PdNiSi<sub>2</sub> (Pmn2<sub>1</sub>), under biaxial strain of -3% in the (100) plane
functional: DFT-PBE
longest Ni–X distance (X = first-shell neighbor): 2.796 Å
(100) out-of-plane strain: 4.154 %